Task: estimate the r²SCAN + Landauer transport result for Cl substituting for Si at the Σ3 (112)[1-10] symmetric tilt grain boundary in fluorite CoSi2 (2.89 solute atoms per nm²) (remark: this method missed its lab check on pure metals' clean boundaries; the solute changed the boundary's structure; may not be converged).
Answer: ΔγGB (specific resistance change from the clean GB) 0.060 fΩ m², specific resistance 1.77 fΩ m², average electron reflection coefficient 58.9 % and conductance per area from the Landauer formula 0.3335 ×10¹⁵ S/m²

Q: What does r²SCAN+rVV10 give for HfCl4 adsorbed on a full inhibitor layer of (dimethylamino)trimethylsilane (bound by SiMe3(NMe2) + H* → SiC3H9* + C2H7N; 2.8 per nm²) on Cu2O(100) with 5.6 bridging OH per nm² (a model of copper's native oxide) (1.43 nm² cell) (remark: not checked against measurements)?
A: The molecular E_ads, negative for exothermic adsorption is -0.35 eV.

Task: estimate the LAK on r²SCAN geometries result for an O atom (bonded to 3 In and 1 Ga at 2.01 to 2.27 Å) in a-InGaZnO (In:Ga:Zn = 3:1:1) (defect-free, melt-quenched sample 3) (remark: such values missed their lab check; a learned potential made the glass).
Answer: ¹⁷O quadrupolar coupling constant C_Q 2.72 MHz

Q: What does r²SCAN+rVV10 give for polar orthorhombic Hf0.5Zr0.5O2 (space group 29) with a cation-site Ti fraction of 6.25% ((111) film, -2% biaxial strain, Hf15Zr15Ti2O64 SQS cell, homogeneous polarization switching via the tetragonal phase) (remark: not checked against measurements)?
A: The activation barrier for ferroelectric switching is 47.3 meV per formula unit, the reaction energy of polarization switching, E_final − E_initial, without dopant rearrangement is -0.4 meV per formula unit, the Psp (half the switching charge along c) is 58.2 μC cm⁻² and the spontaneous polarisation normal to the film surface, Ps,⊥ is 34.7 μC cm⁻².

Task: estimate the transition-state theory on HSE06-D3(BJ)//r²SCAN+rVV10 result for the reaction NH3(g) → NH2* + H* (dissociative adsorption) at two bonded surface atoms (bare Si and bare Si) on Si(110) surface with all other surface sites capped by H (surface cell area 1.25 nm²) (remark: r2SCAN+rVV10 missed its lab check on barriers).
Answer: log10 k (s⁻¹) for barrier crossing from the adsorbed state, 1000 °C 9.1

Task: estimate the RPBE result for a coherent epitaxial Ir film on Au(111) (remark: the same calculation in r2SCAN+rVV10 missed its lab check on wetting).
Answer: wetting energy per atom for monolayer 1 (relative to unstrained bulk metal, negative if wetting is favorable) 1.56 eV, film growth energy per atom for monolayer 2, referenced to the relaxed bulk metal 0.12 eV, film growth energy per atom for monolayer 3, referenced to the relaxed bulk metal 0.22 eV, energy per unit area to cover the bare substrate with one monolayer taken from the bulk metal 3.28 J m-2, adsorption energy per atom of the first monolayer, free-atom reference (positive = exothermic) 4.97 eV and overlayer-to-subsurface energy difference per atom, E_sub − E_surf, for the first ML capped by one substrate layer -0.48 eV

Task: estimate the r²SCAN-D4//ωB97X-D3(BJ) result for the gas-phase dissociative ionization e⁻ + PEt → P⁺ + C2H5 + 2 e⁻ (remark: not checked against measurements).
Answer: thermochemical reaction threshold ΔE(0 K) 13.13 eV

Q: What does LAK ΔSCF on r²SCAN geometries give for an In atom (neighbours O at 2.06, 2.15, 2.20 and 2.23 Å; H at 1.93 Å; nearest metal Zn at 2.95 Å; 1.87 Å from the defect) at an O vacancy holding two H (charge +2; as one H on metal and a hydroxyl; the missing O was bonded to 3 In and 1 Zn; nearest metals In at 1.9 Å, In at 2.3 Å, Zn at 2.6 Å, In at 2.8 Å and In at 3.4 Å) in a-InGaZnO (In:Ga:Zn = 10:1:1) (remark: not checked against measurements; a learned potential made the glass; without the cell's charged background, about 0.2 eV higher per unit of positive charge)?
A: The In 3d core-level binding energy shift relative to the In average in the defect-free film is 0.21 eV.